## CdSn$_{6}$ZnO$_{8}$ (Pm, No. 6)
DFT (LDA) results
N(E) within ~0.4 eV of E$_{F}$: 0.142 states/eV per atom

## Ta$_{2}$PdC (R$\bar{3}$m, No. 166), neutral palladium-on-tantalum antisite defect ($\mathrm{Pd_{Ta}}$), 28-atom simulation cell
r2SCAN+SOC results
N(E) within ~0.4 eV of E$_{F}$: 0.497 states/eV per atom

## TiPtNiZn (I$\bar{4}$m2, No. 119), neutral platinum vacancy ($\mathrm{V_{Pt}}$), 32-atom simulation cell
BEEF-vdW results
remark: doubtful: the average over energy may be far from the value at the Fermi level itself, and can even change the other way
N(E) within ~0.4 eV of E$_{F}$: 0.610 states/eV per atom

## HfTa3Si2 (Fmm2)
DFT (PBEsol) results
N(E) within ~0.4 eV of E$_{F}$: 0.563 states/eV per atom

## Ag5Al7 (Cmmm)
DFT (LDA) results
N(E) within ~0.4 eV of E$_{F}$: 0.315 states/eV per atom

## Sr$_{2}$Zn$_{3}$Ga$_{4}$Ge (P$\bar{4}$m2, No. 115), neutral oxygen at an interstitial site ($\mathrm{O_{i}}$), 30-atom simulation cell
hybrid DFT (HSE06) results
N(E) within ~0.4 eV of E$_{F}$: 0.260 states/eV per atom

## ZrCo$_{4}$Pd (F$\bar{4}$3m, No. 216), nickel-for-cobalt substitution ($\mathrm{Ni_{Co}}$), 1 of 16 replaced
DFT (PBEsol) results
N(E) within ~0.4 eV of E$_{F}$: 1.276 states/eV per atom
spin polarization near E$_{F}$: -65.07 %
total spin magnetic moment of the cell: 20.88 Bohr magnetons
largest local magnetic moment (spin contribution): 1.488 Bohr magnetons

## Ag$_{2}$V$_{3}$S$_{6}$Te (P$\bar{6}$2m, No. 189), copper-for-silver substitution ($\mathrm{Cu_{Ag}}$), 1 of 6 replaced
r2SCAN+SOC results
N(E) within ~0.4 eV of E$_{F}$: 0.445 states/eV per atom

## BaSrPt$_{2}$Al$_{3}$ (Cm, No. 8)
DFT (PBEsol) results
N(E) within ~0.4 eV of E$_{F}$: 0.489 states/eV per atom
G$_{VRH}$: 34.56 GPa
Hill-averaged Young's modulus: 89.18 GPa
Γ-point frequency of the computational cell's topmost phonon branch: 324.9 cm-1
E$_{mix}$ (ref. Sr$_{2}$Pt$_{2}$Al$_{3}$ and Ba$_{2}$Pt$_{2}$Al$_{3}$, both C2/m): 11.46 meV/atom
isotropic Poisson ratio (VRH): 0.290

## Y4GeSnSe2 (I-4m2), neutral Se-on-Ge antisite, 32-atom cell
BLYP results
N(E) within ~0.4 eV of E$_{F}$: 0.221 states/eV per atom

## Ti3NbN4 (Pm-3m), Ta substituting for Nb, 1 in 4
r2SCAN-L results
N(E) within ~0.4 eV of E$_{F}$: 0.461 states/eV per atom

## Pt$_{4}$Pd$_{3}$Al (C2/m, No. 12), thallium-for-aluminum substitution ($\mathrm{Tl_{Al}}$), 1 of 4 replaced
r2SCAN+SOC results
N(E) within ~0.4 eV of E$_{F}$: 0.943 states/eV per atom

## Ag$_{3}$Cu$_{2}$Al$_{3}$ (R3m, No. 160)
DFT (r2SCAN) results
N(E) within ~0.4 eV of E$_{F}$: 0.260 states/eV per atom

## Zr$_{6}$PtPd (Pm$\bar{3}$, No. 200)
DFT (r2SCAN) results
N(E) within ~0.4 eV of E$_{F}$: 1.058 states/eV per atom

## CaZnSi (P6$_{3}$/mmc, No. 194)
DFT (PBEsol) results
N(E) within ~0.4 eV of E$_{F}$: 0.277 states/eV per atom

## CaLa5S8 (I-4), neutral S vacancy (site 1 of 2), 28-atom cell
hybrid DFT (HSE06) results
N(E) within ~0.4 eV of E$_{F}$: 0.388 states/eV per atom

## TiV$_{2}$Mo (F$\bar{4}$3m, No. 216), silver-for-molybdenum substitution ($\mathrm{Ag_{Mo}}$), 12.5% Ag substitution
hybrid DFT (HSE06) results
N(E) within ~0.4 eV of E$_{F}$: 1.036 states/eV per atom

## Pd$_{4}$Au$_{7}$ (P$\bar{1}$, No. 2)
DFT (r2SCAN) results
N(E) within ~0.4 eV of E$_{F}$: 0.412 states/eV per atom

## Cu$_{3}$BiS$_{4}$ (I$\bar{4}$2m, No. 121)
SCAN+rVV10 results
N(E) within ~0.4 eV of E$_{F}$: 0.585 states/eV per atom

## KNa$_{2}$ (P6$_{3}$/mmc, No. 194)
DFT (r2SCAN) results
N(E) within ~0.4 eV of E$_{F}$: 0.543 states/eV per atom

## Sc$_{4}$Ru$_{2}$GaSn (R$\bar{3}$m, No. 166), arsenic-for-tin substitution ($\mathrm{As_{Sn}}$), 1 of 4 replaced
hybrid DFT (HSE06) results
N(E) within ~0.4 eV of E$_{F}$: 0.395 states/eV per atom

## InGa$_{2}$Bi$_{3}$ (P2/m, No. 10)
DFT (r2SCAN) results
N(E) within ~0.4 eV of E$_{F}$: 0.467 states/eV per atom
E$_{mix}$ (ref. InBi and GaBi, both P4/mmm): 3.587 meV/atom

## HfTi$_{2}$Al$_{4}$ (I4/mmm, No. 139), lead-for-aluminum substitution ($\mathrm{Pb_{Al}}$), 1 of 16 replaced
rev-vdW-DF2 results
N(E) within ~0.4 eV of E$_{F}$: 0.708 states/eV per atom

## Ba$_{7}$Ca (Fm$\bar{3}$m, No. 225), lanthanum-for-calcium substitution ($\mathrm{La_{Ca}}$), 1 of 4 replaced
DFT (PBEsol) results
N(E) within ~0.4 eV of E$_{F}$: 1.691 states/eV per atom